Formula  Symmetry  Theory  Remark  Bulk modulus [GPa]
LaBiAl₂O₆  No. 146  MACE-MPA-0 (machine-learned potential)  -  154
KNaS₂O₅  No. 11  r2SCAN meta-GGA  -  15
LuTaSe₄  No. 15  PET-OMat-S (machine-learned potential)  -  59
LaBiO₂Cl₂  No. 99  DFT (PBEsol)  -  74
ordered AuAlSe₁.₅Te₀.₅  No. 5  SevenNet-0+D3(BJ) (machine-learned potential)  doubtful: it relaxed to a cell whose proportions differ from the given one's by over 8%  52
BaAu₂Ga₂  No. 139  DFT (PBEsol)  -  71
Sc₂Te  No. 129  DFT (PBEsol)  -  61
Ba₂Sc₂P₂N  No. 139  SevenNet-l3i5 (machine-learned potential)  -  28
ordered LiIn₀.₅Al₀.₅S₂  No. 82  DFT (PBEsol)  -  43
ordered Ge₀.₇₅Si₀.₂₅O₂  No. 12  r2SCAN meta-GGA  -  264
ScRhPt2  P4/mmm  HSE06 hybrid DFT  -  218
Na₂Au₂SnPbO₄  No. 5  DFT (PBEsol)  -  44
SrAl₂C₂  No. 164  PET-MAD-S 1.6 (machine-learned potential)  -  114
ordered Zn₀.₅Hg₀.₅Te₀.₅Se₀.₅  No. 8  PET-MAD-S 1.6 (machine-learned potential)  -  48
Pb₂BiNbO₆  No. 146  rVV10  -  79
PoSe₂  No. 12  HSE06+D3(BJ)  -  40
TaPd₂P₂  No. 164  SevenNet-0 (machine-learned potential)  -  189
Y2Co2RhPb  C2/m  PET-OMat-S (machine-learned potential)  -  107
Mg₂PbHg₃Se₃Te₃  No. 8  DFT (PBEsol)  -  34
In₂BAs₂Sb  No. 44  DFT (PBEsol)  -  65
MnPdPt2O6  Cmmm  MACE-MPA-0 (machine-learned potential)  not the ground state  173
AgHg₂GaSeS₃  No. 8  DFT (PBEsol)  -  62
HfMoB₄  No. 191  DFT (PBEsol)  -  292
Hf2N2S  P-3m1  PET-OMAD-S (machine-learned potential)  -  173